Compound & Symmetry & System & Theory & Remark & Result \\
\hline
MgY2Ag & Fm-3m & - & r2SCAN+SOC & - & mean atomic volume 25.6 Å^3/atom \\
intermetallic Mn₂Co₃Al & Cmmm, No. 65 & +2.25% (100) biaxial strain & r2SCAN & - & cell length a 3.946 Å; length of lattice vector b 12.26 Å; lattice parameter c 2.919 Å; D_calc 7.375 g/cc; ⟨dNN⟩ 2.454 Å; smallest first-neighbour distance of aluminum 2.454 Å \\
Al3VO4Cl4 & Fmm2 & - & LDA+U & - & net spin moment 0.17 μ_B/atom \\
Ti2Pt2GeSi & R3m & - & PBEsol & doubtful & static dielectric constant ε0 23.5 \\